Crystal	Space group	System	Method	Remark	Result
CaY2Te4	P2/m	electrons	HSE06 + spin-orbit coupling	-	Seebeck coefficient at room temperature and a carrier concentration of 1e+18 cm⁻³ -419 μV K⁻¹; Seebeck coefficient at room temperature and a carrier concentration of 1e+19 cm⁻³ -230 μV K⁻¹; Seebeck coefficient at room temperature and a carrier concentration of 1e+20 cm⁻³ -95 μV K⁻¹; Seebeck coefficient at room temperature and a carrier concentration of 1e+21 cm⁻³ -32 μV K⁻¹
Cd$_{2}$MgSe$_{2}$S	Cmc2$_{1}$, #36	free carriers (electrons)	r2SCAN + spin-orbit coupling	-	Seebeck coefficient at room temperature and a carrier concentration of 1e+18 cm⁻³ -274 μV K⁻¹; Seebeck coefficient at room temperature and a carrier concentration of 1e+19 cm⁻³ -107 μV K⁻¹; Seebeck coefficient at room temperature and a carrier concentration of 1e+20 cm⁻³ -28 μV K⁻¹
CsCl-type AgLi	-	free carriers (electrons)	HSE06 + spin-orbit coupling	-	Seebeck coefficient at room temperature and a carrier concentration of 1e+18 cm⁻³ -2 μV K⁻¹; Seebeck coefficient at room temperature and a carrier concentration of 1e+19 cm⁻³ -2 μV K⁻¹; Seebeck coefficient at room temperature and a carrier concentration of 1e+20 cm⁻³ -2 μV K⁻¹; Seebeck coefficient at room temperature and a carrier concentration of 1e+21 cm⁻³ -3 μV K⁻¹
La$_{4}$Ca$_{3}$O$_{9}$	R3, #146	p-type conduction	HSE06 + spin-orbit coupling	-	Seebeck coefficient at room temperature and a carrier concentration of 1e+18 cm⁻³ 700 μV K⁻¹; Seebeck coefficient at room temperature and a carrier concentration of 1e+19 cm⁻³ 502 μV K⁻¹; Seebeck coefficient at room temperature and a carrier concentration of 1e+20 cm⁻³ 306 μV K⁻¹; Seebeck coefficient at room temperature and a carrier concentration of 1e+21 cm⁻³ 125 μV K⁻¹
Bi2O3	P-421c	electrons	HSE06 + spin-orbit coupling	-	Seebeck coefficient at room temperature and a carrier concentration of 1e+18 cm⁻³ -367 μV K⁻¹; Seebeck coefficient at room temperature and a carrier concentration of 1e+19 cm⁻³ -178 μV K⁻¹; Seebeck coefficient at room temperature and a carrier concentration of 1e+20 cm⁻³ -52 μV K⁻¹
Rh$_{2}$Th	P6$_{3}$/mmc, #194	p-type conduction	r2SCAN + spin-orbit coupling	The undoped crystal's own electrons and holes change the coefficient by 10 μV/K or more up to 10²¹ per cm³ at 300 K, up to 10²¹ at 600 K and up to 10²¹ at 900 K, and the second set's often at heavier doping and lower temperature too. Those values, of which some even have their sign reversed, hang on the overlap, and on giving electrons and holes the same relaxation time. HSE06 gives these bands no gap	Seebeck coefficient at room temperature and a carrier concentration of 1e+18 cm⁻³ -5 μV K⁻¹; Seebeck coefficient at room temperature and a carrier concentration of 1e+19 cm⁻³ -5 μV K⁻¹; Seebeck coefficient at room temperature and a carrier concentration of 1e+20 cm⁻³ -4 μV K⁻¹; Seebeck coefficient at room temperature and a carrier concentration of 1e+21 cm⁻³ 10 μV K⁻¹
Cs2KRh(CN)6	P21/c	electrons	r2SCAN + spin-orbit coupling	The electrons are so heavy that they may hop rather than move in bands, which the calculation assumes	Seebeck coefficient at room temperature and a carrier concentration of 1e+18 cm⁻³ -752 μV K⁻¹; Seebeck coefficient at room temperature and a carrier concentration of 1e+19 cm⁻³ -554 μV K⁻¹; Seebeck coefficient at room temperature and a carrier concentration of 1e+20 cm⁻³ -355 μV K⁻¹; Seebeck coefficient at room temperature and a carrier concentration of 1e+21 cm⁻³ -150 μV K⁻¹
ZrH$_{2}$P$_{2}$O$_{6}$	P$\bar{3}$, #147	free carriers (electrons)	HSE06 + spin-orbit coupling	-	Seebeck coefficient at room temperature and a carrier concentration of 1e+18 cm⁻³ -534 μV K⁻¹; Seebeck coefficient at room temperature and a carrier concentration of 1e+19 cm⁻³ -338 μV K⁻¹; Seebeck coefficient at room temperature and a carrier concentration of 1e+20 cm⁻³ -159 μV K⁻¹; Seebeck coefficient at room temperature and a carrier concentration of 1e+21 cm⁻³ -55 μV K⁻¹
TiAlYO$_{5}$	Pbam, #55	free carriers (electrons)	r2SCAN + spin-orbit coupling	-	Seebeck coefficient at room temperature and a carrier concentration of 1e+18 cm⁻³ -578 μV K⁻¹; Seebeck coefficient at room temperature and a carrier concentration of 1e+19 cm⁻³ -381 μV K⁻¹; Seebeck coefficient at room temperature and a carrier concentration of 1e+20 cm⁻³ -194 μV K⁻¹; Seebeck coefficient at room temperature and a carrier concentration of 1e+21 cm⁻³ -59 μV K⁻¹
BiGa$_{2}$O$_{6}$As	C2/c, #15	free carriers (electrons)	r2SCAN + spin-orbit coupling	-	Seebeck coefficient at room temperature and a carrier concentration of 1e+18 cm⁻³ -431 μV K⁻¹; Seebeck coefficient at room temperature and a carrier concentration of 1e+19 cm⁻³ -239 μV K⁻¹; Seebeck coefficient at room temperature and a carrier concentration of 1e+20 cm⁻³ -84 μV K⁻¹; Seebeck coefficient at room temperature and a carrier concentration of 1e+21 cm⁻³ -19 μV K⁻¹
Ba$_{2}$LiSi$_{3}$	Fddd, #70	free carriers (electrons)	HSE06 + spin-orbit coupling	-	Seebeck coefficient at room temperature and a carrier concentration of 1e+18 cm⁻³ -564 μV K⁻¹; Seebeck coefficient at room temperature and a carrier concentration of 1e+19 cm⁻³ -374 μV K⁻¹; Seebeck coefficient at room temperature and a carrier concentration of 1e+20 cm⁻³ -190 μV K⁻¹; Seebeck coefficient at room temperature and a carrier concentration of 1e+21 cm⁻³ -55 μV K⁻¹
Ba$_{3}$AsN	C2/m, #12	p-type conduction	r2SCAN + spin-orbit coupling	-	Seebeck coefficient at room temperature and a carrier concentration of 1e+18 cm⁻³ 367 μV K⁻¹; Seebeck coefficient at room temperature and a carrier concentration of 1e+19 cm⁻³ 183 μV K⁻¹; Seebeck coefficient at room temperature and a carrier concentration of 1e+20 cm⁻³ 64 μV K⁻¹; Seebeck coefficient at room temperature and a carrier concentration of 1e+21 cm⁻³ 62 μV K⁻¹